[r2SCAN+rVV10] ZrO2:Si in the polar orthorhombic phase at 12.5% cation substitution, the dopants filling adjacent (100) cation planes in turn, fully relaxed Zr28Si4O64 supercell (remark: not checked against measurements): Hill bulk modulus = 209 GPa, Hill shear modulus = 93 GPa
[HSE06] Al-doped polar orthorhombic Hf0.5Zr0.5O2 (Pca2₁) with Al on 6.25% of cation sites and charge-compensating vacancies on 1.56% of O sites, fully relaxed, single Hf15Zr15Al2O63 SQS (remark: not checked against measurements): Hill bulk modulus = 194 GPa, Hill shear modulus = 90 GPa
[r2SCAN+rVV10] polar orthorhombic (Pca21) ZrO2 with Si on 6.25% of the cation sites, with the dopants filling adjacent cation planes in turn, normal to the polar phase's c axis, stress-free, Zr30Si2O64 cell (remark: not checked against measurements): Hill bulk modulus = 185 GPa, Hill shear modulus = 86 GPa
[PBEsol] cation–anion codoped Pca2₁ ZrO2 (Sc on 3.12% of cation sites, Cl on 1.56% of anion sites), fully relaxed, single Zr31ScO63Cl SQS (remark: not checked against measurements): Hill bulk modulus = 199 GPa, Hill shear modulus = 100 GPa